Simulation summary

At the DFT-r2SCAN level, LaYGa (space group P4/nmm) shows a net magnetization of 0.4 Bohr magnetons per atom.

At the DFT-HSE06 level, CaV$_{2}$O$_{4}$ (space group P1) shows a computed E$_{g}$^dir of 2.18 eV. In experiments on CaV2O4 (Pnma), the optical gap is 0.07 eV (onset of optical conductivity, optical conductivity from reflectivity).

According to DFT-r2SCAN, ErPdZn (space group P$\bar{6}$2m) has an elastic stiffness C11 of 139 GPa, an elastic stiffness C12 of 81.3 GPa, an elastic stiffness C13 of 89.4 GPa, an elastic stiffness C33 of 115 GPa and an elastic stiffness C44 of 30.1 GPa.

At the DFT-r2SCAN level, LaZrNi$_{10}$ (space group Pmmm) shows a principal EFG component V$_{zz}$ at the La site of 7.37 ×10²¹ V/m², an EFG asymmetry parameter η at the La site of 0.34, a La quadrupolar coupling constant C$_{Q}$ (absolute value) of 36.7 MHz, a position of the highest-frequency peak in the lanthanum NQR spectrum of 7.78 MHz, a principal EFG component V$_{zz}$ at the Zr site of 9.31 ×10²¹ V/m² and an EFG asymmetry parameter η at the Zr site of 0.14.

According to DFT-r2SCAN, Fe$_{2}$Ga (space group P6$_{3}$/mmc) has a 400–700 nm absorption cross section per volume of a sphere in water in the small-particle limit of 19 μm²/μm³ and a 700–1350 nm absorption cross section per volume of a sphere in water in the small-particle limit of 6.0 μm²/μm³.

According to r2SCAN+rVV10, K$_{2}$Pd$_{3}$Se$_{4}$ (space group Fddd) has a formation energy per atom of -0.8 eV/atom.

According to r2SCAN+U, Mg4FeO5 (space group P-1) has a distance to the convex hull of 9 meV/atom and a crystal density of 4.07 g/cm^3.

At the DFT-HSE06 level, CH$_{2}$ClI (space group Pna2$_{1}$) shows a computed E$_{g}$^dir of 4.70 eV, a computed energy gap including spin-orbit interaction of 4.41 eV and a computed direct gap E$_{g}$,dir with spin-orbit coupling included of 4.50 eV.

At the r2SCAN+U+rVV10 level, RbPuTiCl$_{6}$ (space group C2/c) shows a saturation magnetization of 0.29 T.

At the DFT-r2SCAN level, Sc2Cu2Zn (space group Immm) shows a real permittivity ε′ at 633 nm of -9.7 and an imaginary part of the dielectric constant at a wavelength of 633 nm of 12.

According to DFT-r2SCAN, EuB$_{12}$H$_{12}$ (space group P31c) has an electron density-of-states effective mass of 7.0 mₑ, an effective density of states in the conduction band at 300 K of 4.6e+20 cm⁻³, an energy of the next same-spin conduction band above the lowest conduction band of 0.00 eV, an energy distance to the bottom of the conduction band of opposite spin of 0.26 eV and an energy offset ΔE to the next same-spin valence band of 0.00 eV.

At the DFT-r2SCAN level, Y$_{2}$In$_{3}$Si$_{2}$ (space group C2/m) shows an orbital-resolved DOS at E$_{F}$ for Y 4d (eV⁻¹ per Y atom) of 0.41, an orbital-resolved DOS at E$_{F}$ for In 5s (eV⁻¹ per In atom) of 0.057, an orbital-resolved DOS at E$_{F}$ for In 5p (eV⁻¹ per In atom) of 0.16 and an orbital-resolved DOS at E$_{F}$ for Si 3p (eV⁻¹ per Si atom) of 0.14.

According to DFT-r2SCAN, ZrTaRu (space group Cmcm) has an elastic stiffness C44 of 106 GPa, an elastic stiffness C55 of 75.4 GPa and an elastic stiffness C66 of 76.1 GPa.

According to DFT-r2SCAN, Ba4GeSi (space group R-3m) has an electron density-of-states effective mass of 2.2 mₑ, an effective density of states in the conduction band at 300 K of 8e+19 cm⁻³, an energy offset of the second conduction band from the first of 0.32 eV, a m$_{h}$* of 0.83 mₑ, a valence band DOS mass of 2.5 mₑ and a N$_{V}$ (300 K) of 9.8e+19 cm⁻³.

According to r2SCAN+U, BiNiO$_{4}$ (space group I4$_{1}$md) has a N$_{V}$ (300 K) of 3.4e+19 cm⁻³, an energy offset ΔE to the next same-spin valence band of 0.25 eV and a splitting between the highest spin-up and highest spin-down valence states of 0.32 eV.

At the DFT-r2SCAN level, Heusler Ru$_{2}$MnSi shows a shear modulus of 144 GPa, an E of 364 GPa, a negative ratio of transverse to axial strain of 0.26, a crystal density of 9.30 g/cm^3, a bulk modulus under hydrostatic loading of 258 GPa and a universal elastic anisotropy index of 0.04.